An ordered monolayer of the alcohol C4H10O (R-OH → RO* + H*, R = butyl, H* on a surface anion) on bare tetragonal SrTiO3(001), SrO-ended (packing density 3.3 molecules/nm², 1 per supercell) was studied in r2SCAN+rVV10 on rev-vdW-DF2 geometries (remark: not checked against measurements), where its ΔE_rxn per molecule (vs uncoated surface + gas, negative if favourable) equals -1.74 eV.

Cl_i migration in NbB2 (No. 191) (in the direction of most rapid transport, [001]) was studied in r2SCAN+rVV10 + harmonic transition-state theory on rescaled r2SCAN geometries and vibrations (remark: not checked against measurements; the real crystal is probably full of vacancies, unlike this ideal one; the small cell strains the interstitial, raising its energy; the small cell strains the saddle, raising its energy; most of the impurity would be trapped at vacancies, so a measured diffusivity would be lower), where its log10 diffusivity (m²/s, T = 100 °C) equals -17.1, its log10 diffusivity (m²/s, T = 400 °C) equals -12.3, its log10 diffusivity (m²/s, T = 800 °C) equals -10.1, its activation energy for diffusion from the Arrhenius slope at 400 °C equals 0.79 eV and its log10 of the diffusion pre-exponential factor D_0 (m²/s) at 400 °C equals -6.4.